[DFT-PBEsol] ordered Zn0.5Cd0.5Ga0.5Al1.5O4 (space group R3m), +1.5% (0001) biaxial strain: frequency of the lowest Γ-point optical mode (negative values denote imaginary frequencies) = 144.5 cm-1
[GFN1-xTB (tight binding)] Ti2CN (space group P4/mmm), 6 GPa: frequency of the lowest Γ-point optical mode (negative values denote imaginary frequencies) = 233.3 cm-1
[SevenNet-0 (machine-learned potential)] FeCoF4 (space group Cmmm): frequency of the lowest Γ-point optical mode (negative values denote imaginary frequencies) = 60.78 cm-1
[DFT-r2SCAN] Tl3AsSe2S (space group Cm): frequency of the lowest Γ-point optical mode (negative values denote imaginary frequencies) = 18.30 cm-1
[DFT-PBEsol] L10 NiZn, biaxially strained by +3% in the (001) plane, cell otherwise fixed: frequency of the lowest Γ-point optical mode (negative values denote imaginary frequencies) = 223.7 cm-1
[PET-OMat-S (machine-learned potential)] RuCo2Si6 (space group I4/mmm): frequency of the lowest Γ-point optical mode (negative values denote imaginary frequencies) = 121.7 cm-1
[PET-MAD-S 1.6 (machine-learned potential)] tetragonal molybdenum disilicide, +1.2% axial strain in the [001] direction: frequency of the lowest Γ-point optical mode (negative values denote imaginary frequencies) = 270.8 cm-1
[SevenNet-0 (machine-learned potential)] InGaSe3 (space group P6_3/mmc): frequency of the lowest Γ-point optical mode (negative values denote imaginary frequencies) = -79.63 cm-1
[DFT-r2SCAN] ordered Mg0.5Cd0.5Te (space group P4/mmm), -0.5% axial strain in the [001] direction: frequency of the lowest Γ-point optical mode (negative values denote imaginary frequencies) = 33.20 cm-1
[PET-MAD-S 1.6 (machine-learned potential)] PaIr3 (space group Pm-3m), -2.4% biaxial strain in the (001) plane: frequency of the lowest Γ-point optical mode (negative values denote imaginary frequencies) = 112.2 cm-1
[PET-MAD-S 1.6 (machine-learned potential)] Li2TlAl (space group Fm-3m): frequency of the lowest Γ-point optical mode (negative values denote imaginary frequencies) = 126.8 cm-1
[MACE-MPA-0 (machine-learned potential)] NbCo3 (space group Pm-3m), using the NbRu3 cell parameters: frequency of the lowest Γ-point optical mode (negative values denote imaginary frequencies) = 81.06 cm-1
[DFT-PBE] aluminum antimonide (AlSb) (space group Cmcm), -1.5% axial strain in the [010] direction: frequency of the lowest Γ-point optical mode (negative values denote imaginary frequencies) = 66.61 cm-1
[DFT-r2SCAN] TaW (space group Cmmm), -4.5% uniaxial strain along [010]: frequency of the lowest Γ-point optical mode (negative values denote imaginary frequencies) = 131.1 cm-1
[DFT-PBEsol] cubic PbTiO3 (space group Pm-3m): frequency of the lowest Γ-point optical mode (negative values denote imaginary frequencies) = -149.6 cm-1
[GFN1-xTB (tight binding)] ordered GaP0.5As0.5 (space group P3m1), 3 GPa: frequency of the lowest Γ-point optical mode (negative values denote imaginary frequencies) = 54.32 cm-1
[DFT-r2SCAN] Sb2Te3, sheet: frequency of the lowest Γ-point optical mode (negative values denote imaginary frequencies) = 45.04 cm-1
[MACE-MPA-0 (machine-learned potential)] YGa5N6 (space group Cm): frequency of the lowest Γ-point optical mode (negative values denote imaginary frequencies) = 66.29 cm-1
[DFT (LDA)] α-NaAlO2 (space group R-3m): frequency of the lowest Γ-point optical mode (negative values denote imaginary frequencies) = 211.9 cm-1, mean clamped-ion dielectric constant = 2.944, n_avg (long-wavelength limit, mean over directions) = 1.716, optical birefringence (extraordinary minus ordinary) = -0.058; vs measured: NaAlO2 (Pna21): refractive index 1.566 (at 589 nm)
[GFN1-xTB (tight binding)] TaSi5C6 (space group Pm): frequency of the lowest Γ-point optical mode (negative values denote imaginary frequencies) = 101.7 cm-1
[DFT (LDA)] GeS, sheet (remark: doubtful: it relaxed to a cell whose proportions differ from the given one's by over 8%): frequency of the lowest Γ-point optical mode (negative values denote imaginary frequencies) = 77.28 cm-1
[DFT (LDA)] V2CN (space group P4/mmm), -1.6% (110) biaxial strain: frequency of the lowest Γ-point optical mode (negative values denote imaginary frequencies) = 188.9 cm-1
[DFT (LDA)] GeC (space group P63/mmc), at 0.5 GPa: frequency of the lowest Γ-point optical mode (negative values denote imaginary frequencies) = 27.37 cm-1
[DFT-PBEsol] Rb2InScSe4 (space group I-42m): frequency of the lowest Γ-point optical mode (negative values denote imaginary frequencies) = 60.63 cm-1
[rVV10] VFeP2S6 (space group C2): frequency of the lowest Γ-point optical mode (negative values denote imaginary frequencies) = 47.12 cm-1
[PET-OMAD-S (machine-learned potential)] CaSc2Si2 (space group P4mm): frequency of the lowest Γ-point optical mode (negative values denote imaginary frequencies) = 79.93 cm-1
[PET-OMat-S (machine-learned potential)] ordered Hf0.8Zr0.2N (space group R-3m): frequency of the lowest Γ-point optical mode (negative values denote imaginary frequencies) = 76.26 cm-1
[DFT-PBEsol] InBN2 (space group P-4m2): frequency of the lowest Γ-point optical mode (negative values denote imaginary frequencies) = 244.5 cm-1
[EAM (force field)] PdPt (space group P4/mmm), on the lattice of PdNi: frequency of the lowest Γ-point optical mode (negative values denote imaginary frequencies) = 162.5 cm-1
[PET-MAD-S 1.6 (machine-learned potential)] GeSi5 (space group P3m1), 2 GPa: frequency of the lowest Γ-point optical mode (negative values denote imaginary frequencies) = 57.76 cm-1
[PET-OMat-S (machine-learned potential)] ordered GaTe0.5S0.5 (space group R-3m): frequency of the lowest Γ-point optical mode (negative values denote imaginary frequencies) = 41.53 cm-1
[WC] ordered In0.5Ga0.5Se, 2D slab, in-plane εxx = εyy = +4.8%: frequency of the lowest Γ-point optical mode (negative values denote imaginary frequencies) = 42.79 cm-1